SnTi2Sr2BaO9 (P3m1) (+3% biaxial strain in the (11-20) plane) was studied in rigid-ion Morse (force field), where its volume per atom equals 13.3 Å³ per atom. ScTaO4 (P-4m2) was studied in DFT-LDA, where its ΔE_f equals -3.50 eV per atom.